Within DD-PBE0 on HSE06 geometries, a Ta–Cl defect pair (Ta<sub>Zr</sub>–Cl<sub>O</sub>) in baddeleyite (ZrO<sub>2</sub>) (charge +1, spin 1/2, on the O site with 3 Zr at a mean 2.09 Å, about C1 symmetry, nucleus: Zr with 7 O at 2.04 to 2.25 Å, 3.34 Å from the atom with the most spin) (remark: hardly checked against measurements for such a metal; the isotropic part lacks core polarization) is found to have a Zr-91 spin-dipolar hyperfine constant A<sub>dip</sub> (A∥ = A<sub>iso</sub> + 2A_dip) of 0.53 MHz.
Within r²SCAN on HSE06 geometries, a W–La defect pair (W<sub>Hf</sub>–La<sub>Zr</sub>) in ordered Hf<sub>0.5</sub>Zr<sub>0.5</sub>O<sub>2</sub> in #7 (polar orthorhombic phase, Hf and Zr in alternate (001) planes, charge -2, spin 3/2, about C1 symmetry, nucleus: Zr with 7 O at 2.05 to 2.25 Å, 3.38 Å from the atom with the most spin) (remark: hardly checked against measurements for such a metal; the isotropic part lacks core polarization; in a test radical the isotropic part was over 25% off the all-electron value) is found to have a Zr-91 spin-dipolar hyperfine constant A<sub>dip</sub> (A∥ = A<sub>iso</sub> + 2A_dip) of 0.27 MHz.